{"compound": "LaGeNbSe₅", "space_group": "P1, No. 1", "method": "r²SCAN+rVV10", "energy of formation [eV per atom]": -1.16}
{"compound": "MnCoAsF", "space_group": "P4mm, No. 99", "method": "r²SCAN+rVV10", "energy of formation [eV per atom]": -1.19}
{"compound": "Ni₂Au", "space_group": "P2/c, No. 13", "method": "r²SCAN", "energy of formation [eV per atom]": 0.04}
{"compound": "YBiO", "space_group": "Cmcm, No. 63", "method": "r²SCAN+rVV10", "energy of formation [eV per atom]": -2.32}